At the r2SCAN+rVV10//rev-vdW-DF2 level, SiI2(a) → SiI(a) + I(a) on Ti5Si3(0001)-Si/Ti (remark: not checked against measurements; run without spin, with rev-vdW-DF2's change with spin added; the program warned about an electronic state) shows a reaction energy for separately adsorbed reactants and products of -1.01 eV.
At the r2SCAN+rVV10 level, the ligand transfer F* + AlCl3 → Cl* + AlFCl2, which hands Cl to a top Ga atom (originally bonded to 5 F) on GaF3(01-12) at its fivefold site (A = 2.01 nm² per surface cell) shows a zero-point energy contribution to the adsorption energy prior to reaction of 0.07 eV.
At the HSE06 on r2SCAN geometries level, an O atom (bonded to 3 In and 1 Zn; 3.60 Å from the defect) at an O vacancy holding one H (charge +1; as H on metal; the missing O was bonded to 2 In and 2 Zn; nearest metals In at 1.8 Å, In at 2.1 Å, Zn at 2.4 Å, Zn at 2.7 Å and Zn at 2.9 Å) in amorphous In-Ga-Zn-O (In:Ga:Zn = 5:1:6) (remark: such values missed their lab check; a learned potential made the glass; includes a lasting rearrangement of the glass) shows a C_Q(¹⁷O) of -2.07 MHz.
At the ωB97M-V/C-PCM//B3LYP-D4 level, the aqueous reaction of water with the TiO2 model cluster Ti(OH)3-OTi(OH)3 that breaks the Ti–O bond (microsolvated by 6 additional waters, hydrolysis in pure water) (remark: this method missed its lab check; the metal has fewer neighbors than in many solids, so may react far more easily than its film; the metal may hold too few waters; ωB97M-V's barriers on metals are below measured ones; forms with a further bridge, which can be much lower, were left out) shows a Gibbs free energy of activation ΔG‡ at 25 °C for the greatest climb from the reactants or any previously reached minimum of 43.2 kJ/mol and a log10 of the per-bond transition state theory rate in s⁻¹ at 25 °C in pure H2O of 5.2.
At the PBEsol level, the band of the bend of CH bonded to two C and Ru (mixed with the C-C stretch of CH bonded to two C and Ru; the highest in wavenumber of 5 such; 2 modes per cell) at the reacting site after the step O-H* + RuCp2 → O-Ru(C5H5)* + CpH on α-Al2O3(0001) (hydroxylated, bridging OH: 15.3 nm⁻²) (A_cell = 1.4 nm²) (remark: such values missed their lab check in r2SCAN+rVV10; the product may have lower forms) shows an intensity-weighted band center in the harmonic approximation of 1372 1/cm.
According to harmonic transition-state theory on optB88-vdW//rev-vdW-DF2, the decomposition of surface-bound MoI4 to surface-bound MoI3 and I on Mo(110) with 10.7 coadsorbed Si atoms per nm² (lateral cell area: 1.12 nm²) (remark: the same calculation in rev-vdW-DF2 missed its lab check on clean surfaces' barriers; may be too fast, as any rise to the separated fragments isn't counted) has a log10 of the reactive sticking coefficient at 300 °C of 0.0.
At the rev-vdW-DF2 level, the band of the C-H stretch of CH2 bonded to C and N (the highest in wavenumber of 4 such; one mode per cell) at the reacting site after the step Si-H* + Hf(NEt2)4 → Si-Hf(NEt2)3* + HNEt2 on Si(100)-(2×1) with the dangling bond of each dimer atom saturated by H (A_cell = 1.2 nm²) (remark: not checked against measurements; the product may have lower forms) shows an out-of-plane IR intensity per cell of 1.8 km/mol.
At the PBEsol ΔSCF on HSE06 geometries level, an O atom (bonded to 1 Si at 1.68 Å and 2 In at 2.11 to 2.29 Å; 2.8 Å from the defect's centre; 0.3 Å into the amorphous SiO2 from the interface) at an O vacancy with added Cl (charge +1; 1.5 Å into the amorphous InGaZnO4 from the interface) in a stack of amorphous SiO2 on amorphous InGaZnO4 (remark: atoms' shifts narrowly missed their lab check; one small model of the interface) shows an O 1s chemical shift relative to the same atom in the absence of the defect of 0.64 eV, an O 1s core-level shift in the initial-state approximation, with respect to the same atom in the absence of the defect of 0.80 eV and a final-state component of the O 1s CLS vs. the same atom in the defect-free cell of -0.16 eV.
According to r2SCAN ΔSCF on r2SCAN+rVV10 geometries, a surface Ir atom (bonded to 9 Ir, and to O of the adsorbate; level with the adsorbate-free surface's top heavy atom; one of 3 alike) beside intact adsorbed Ir(acac)3 on clean Ir(111) (surface concentration Γ = 0.63 nm⁻²) (remark: its lab check passed, but had no case like this) has an Ir 4f7/2 core-level binding energy (CLBE, Fermi-level reference, aligned to one measured peak) of 60.72 eV, an iridium 4f7/2 core-electron binding energy shift (ΔCEBE) from the same level in the substrate of -0.08 eV, an Ir 4f7/2 core-level shift excluding final-state screening, relative to the same line of the substrate of -0.17 eV and a final-state (screening) contribution to the Ir 4f7/2 binding energy shift from the substrate line of 0.09 eV.
According to PBEsol ΔSCF on r2SCAN+rVV10 geometries, a Zn atom (in C2H5Zn; bonded to C, and to 2 S of the surface) of the adsorbed product of the step S-H* + ZnEt2 → S-ZnEt* + C2H6 on Ge(100)-(2×1), with one SH and one H on each dimer, and every SH on the same side of the row (coverage 0.78 per nm²) (remark: not checked against measurements; the product may have lower forms) has a Zn 2p3/2 BE shift referenced to Zn bonded to 2 C in the free diethylzinc molecule of -1.57 eV.
At the r2SCAN+rVV10 level, the band of the bend of OH bonded to Si (the lower in wavenumber of 2 such; one mode per cell) at the reacting site before the step O-Ru(EtCp)* + N2H4 → O-Ru(NHNH2)* + EtCpH (earlier: Ru(EtCp)(dmpd) binds at O-H and loses dmpd as Hdmpd; dmpd = 2,4-dimethylpentadienyl) on alpha-cristobalite SiO2 (101) surface carrying 4.9 × 10¹⁴ single silanols/cm² (A_cell = 1.6 nm²) (remark: not checked against measurements) shows an out-of-plane IR intensity per cell of 1.8 km/mol.
At the DD-r2SCAN level, a pair made of phosphorus on the silicon site and the silicon vacancy in zinc blende SiC (energetically preferred configuration in each charge state) (remark: the spin is unsure; not checked against measurements) shows a relaxation volume ΔV_rel of the 0 charge state of -0.2 Å^3, a biaxial strain coefficient of the defect formation energy ((001) plane, tensile positive), lowest value over all orientations, charge state 0 of -16 meV/%, a largest (most positive or least negative) strain derivative of the formation energy among defect orientations, (001) biaxial tension, q = 0 of 13 meV/%, a dE_f/dε for uniaxial stress ∥ [110] (ε > 0 in tension, q = 0, min. over orientations) of -19 meV/% and a dE_f/dε for uniaxial stress ∥ [110] (ε > 0 in tension, q = 0, max. over orientations) of 8 meV/%.
At the G0W0@ωB97X-D3(BJ)//ωB97X-D3(BJ) level, gaseous ZnMe(NSi2H6) (name: (disilylamido)(methyl)zinc) (remark: not checked against measurements) shows a binding energy of occupied level 14, counted from the highest, with levels of like energy grouped of 18.4 eV, a binding energy of occupied level 15, counted from the highest, with levels of like energy grouped of 22.2 eV and a binding energy of occupied level 16, counted from the highest, with levels of like energy grouped of 25.1 eV.
According to PBEsol on HSE06 geometries, tungsten on the hafnium site in ferroelectric orthorhombic HfO2 (charge -1, spin 3/2, about C1 symmetry, nucleus: O with 2 Hf at 2.01 to 2.11 Å and 1 W at 2.07 Å, 2.07 Å from the atom with the most spin) (remark: the electron may be partly the host's own) has a ¹⁷O isotropic hyperfine coupling constant of -1.46 MHz, an A_dip(¹⁷O) (A∥ = A_iso + 2A_dip) of 2.12 MHz and a net spin within the atom's Voronoi cell of 0.121 electrons.
According to PBEsol (partly with r2SCAN force constants) + T-matrix and Boltzmann transport, Ca on In's site in ZnInGaO4 in R3m (ordered model, charge -1, no free-carrier scattering, 1e20 defects/cm³) (remark: the same calculation in r2SCAN missed its lab check on dopants that give free carriers; the defect's scattering is probably a little low; the real, disordered material conducts heat much less well) has an average phonon-defect relaxation rate 1/τ at 1.5 THz, force-constant change only of 0.51 ns⁻¹, an average phonon-defect relaxation rate 1/τ at 2 THz, force-constant change only of 37 ns⁻¹ and an average phonon-defect relaxation rate 1/τ at 3 THz, force-constant change only of 17 ns⁻¹.
According to r²SCAN, a pair made of germanium on the zirconium site and tantalum on the zirconium site in monoclinic ZrO2 in No. 14 (charge +1, atom: Ta with 7 O at 1.94 to 2.28 Å, part of the defect) has a net Bader charge on Ta in the ground state of 2.94 e.
At the PBE0-D3(BJ) on r2SCAN+rVV10 geometries level, the reaction Y-O + NH3 → Y-NH2 + H-O of one molecule with one Y-O bond in Y2Si2O7 glass (lowest located in a site search for this bond type) (remark: the same calculation in r2SCAN+rVV10 missed its lab check on reaction energies; a learned potential made the glass; the search is unsure in glasses with a metal; the attacked bond doesn't fully break) shows an energy of the product minus that of the free molecule plus the empty glass of -0.70 eV.
According to HSE06-D3(BJ)//r2SCAN+rVV10, the etch step (*NH)2(*O)Si(OH) + HF(g) + H2O(g) → (*NH)2SiF(OH) + *OH + H2O(g) (HF breaking the Si-O back bond, with H2O as the proton's relay) on non-crystalline Si2N2O with functional groups at areal densities of 1.7 nm⁻² (NH2), 3.4 nm⁻² (OH) and 3.4 nm⁻² (NH) (Si site with initial bond lengths Si-O 1.62, 1.66 Å and Si-N 1.70, 1.73 Å, breaking the 1.66 Å bond, 1.18 nm² cell) (remark: not checked against measurements; its edge-sharing tetrahedra may be unusually reactive; one patch of a glass that a learned potential made; one site of one small amorphous model; the surface is metastable, as it has a lower form) has an E_rxn (non-interacting products minus non-interacting reactants) of -0.73 eV, a reaction energy before product desorption (relative to isolated reactants) of -1.28 eV and an E_des of the gaseous product of 0.55 eV.
At the r2SCAN+rVV10//rev-vdW-DF2 level, CH3 adsorbed on C2H5-precovered Ru(0001) with 5.9 C2H5 per nm² (lateral cell area: 1.02 nm²) (remark: the same calculation in rev-vdW-DF2 missed its lab check on clean surfaces) shows an adsorption energy (negative values indicate binding) of -1.56 eV and a weakening of adsorption relative to the clean surface (positive if weaker) of 0.90 eV.
At the ωB97M-V//r2SCAN+rVV10 level, the ligand transfer F* + Si(CH3)3(NMe2) → NMe2* + SiF(CH3)3, which hands NMe2 to the added Zr atom (originally bonded to 6 F) on β-ZrF4(100) with one extra ZrF4 unit (A = 1.54 nm² per surface cell) (remark: not checked against measurements) shows a pre-reaction adsorption energy, negative for a bound state of -1.44 eV, an energy of the separated products relative to the separated reactants of -0.08 eV, a ΔE from separated reactants to adsorbed products, prior to desorption of -1.09 eV, an energy to desorb the gaseous product of 1.02 eV and a ΔEr between separated reactants and separated products, surface in its lowest-lying structure found of -0.27 eV.
At the HSE06 ΔSCF on HSE06+D3(BJ) geometries level, an O atom (bonded to 4 Hf at 2.02 to 2.70 Å; 2.3 Å from the defect's centre; 4.7 Å into the amorphous HfO2 from the interface) at an O vacancy (charge 0; 5.1 Å into the amorphous HfO2 from the interface) in a stack of a-HfO2 on monolayer MoS2 (remark: atoms' shifts narrowly missed their lab check; one small model of the interface) shows an O 1s chemical shift relative to the same atom in the absence of the defect of 0.04 eV.
At the ωB97M-V//ωB97X-D3(BJ) level, the gas-phase dissociation W(CO)5(PMe3)⁺ → W(CO)4(PMe3) + CO⁺ (remark: not checked against measurements; far from the other functionals) shows an energy of dissociation at 0 K of 8.99 eV.
According to ωB97M-V/SMD//B3LYP-D4, H2PO4⁻-induced Si–N scission of Si(OSiH3)3-NHSiH3 (SiON cluster model) in water (associative attack at 1 molar etchant, with 3 more water molecules included explicitly) (remark: this method missed its lab check) has a ΔG of the product complex vs. separated reactants (25 °C) of -6.3 kJ/mol.
According to r2SCAN molecular dynamics, the recoil ejection of AlBr from the surface of clean Al(111) + 3.6 Br/nm² (collective kick of the AlBr unit (shared ligands in) along the surface normal, outward, 9 Al–Al and 1 Br–Al bonds to the surface, Al at −2.66 Å relative to the highest atom, 0.83 nm² cell, 0 K, one 3.212 eV trajectory) has a magnetic moment summed over the atomic spheres of the AlBr at 23.01 fs of 0.00 Bohr magnetons, a magnetic moment summed over the atomic spheres of the AlBr at 44.76 fs of 0.00 Bohr magnetons, a magnetic moment summed over the atomic spheres of the AlBr at 70.07 fs of 0.00 Bohr magnetons, a magnetic moment summed over the atomic spheres of the AlBr at 97.34 fs of 0.00 Bohr magnetons, a magnetic moment summed over the atomic spheres of the AlBr at 132.4 fs of 0.00 Bohr magnetons and a magnetic moment summed over the atomic spheres of the AlBr at 183.05 fs of 0.00 Bohr magnetons.
According to r2SCAN with semicore states, an O atom (bonded to 1 Ga and 3 Zn at 1.91 to 2.02 Å) in amorphous gallium-zinc oxide (1:1 Ga:Zn) (sample 8, generated by quenching, no defect introduced) (remark: such values missed their lab check; a learned potential made the glass) has a C_Q(¹⁷O) of -2.51 MHz.
At the r²SCAN level, rhenium diffusing by the vacancy mechanism in Ni3Si in No. 221 (substitutional on the Ni site, paired with V_Ni) (remark: not checked against measurements) shows a solute–vacancy binding energy (positive = attractive) of 0.19 eV.
At the optB86b-vdW level, a PtSe2 monolayer on a polar CuGaP2Se6 monolayer (√3×√3 overlayer rotated by 30° on a 1×1 polar layer strained to match it, the polar layer's out-of-plane polarization pointing away from PtSe2, which sits on the face lacking Cu) (remark: not checked against measurements; sensitive to the choice of valence shells) shows an interlayer E_bind of 22.13 meV Å⁻² and a d_int (distance between the layers' facing atomic planes) of 2.960 Å.
According to HSE06, manganese on the hafnium site in hafnon (HfSiO4) (charge 0, spin 3/2, about C2v symmetry, nucleus: Si with 4 O at 1.63 to 1.64 Å, 3.68 Å from the atom with the most spin, mean of 2 alike) (remark: the isotropic part lacks core polarization) has a ²⁹Si Fermi contact term of -3.55 MHz and an anisotropic ²⁹Si hyperfine constant b (A∥ = a + 2b) of -0.44 MHz.
According to ωB97M-V//r2SCAN+rVV10, the etch reaction BaF2(s) + HNMe2(g) → BaF(NMe2)(g) + HF(g) of BaF2 bulk in Fm-3m (remark: only r2SCAN+rVV10 has a lab check's verdict) has an overall reaction energy per removed atom of 5.87 eV.
At the HSE06 level, a pair made of lithium on the magnesium site and nitrogen on the oxygen site in periclase (MgO) (charge 0, spin 1, about C2v symmetry, nucleus: O with 6 Mg at 2.09 to 2.14 Å, 2.92 Å from the atom with the most spin, mean of 2 alike) shows a ¹⁷O isotropic hyperfine coupling constant of -4.19 MHz, an A_dip(¹⁷O) (A∥ = A_iso + 2A_dip) of -4.49 MHz, a ¹⁷O quadrupole coupling constant of -1.02 MHz, an asymmetry parameter η of 0.54, a net spin within the atom's Voronoi cell of 0.048 electrons and a l = 0 projected spin population in the atom's PAW sphere of 0.001 electrons.
At the HISS level, P substituting for C close to the interface between SiO2 and 4H-SiC(11-20) (site 2.1 Å into 4H-SiC from slab interface 1) (remark: one site in one model; the same calculation in HSE06 missed its lab check) shows a (+1/0) charge transition level above the VBM of 4H-SiC of 1.56 eV and a (0/-1) charge transition level above the VBM of 4H-SiC of 2.75 eV.
According to r2SCAN-D4/SMD//B3LYP-D4, the reaction of F⁻ with Si(NH2)2-NH in ring Si(NH2)2NH(SiH2NH)3 in water, cleaving the Si-N bond (cluster model of silicon nitride) (with 3 extra explicit water molecules and 1 M etchant, via an associative route other than the lowest route identified) (remark: this method missed its lab check; ωB97M-V's Si-N barriers are far below those from measured etch rates) has a Gibbs free energy of activation ΔG‡ at 25 °C for the greatest climb from the reactants or any previously reached minimum of 76.2 kJ/mol.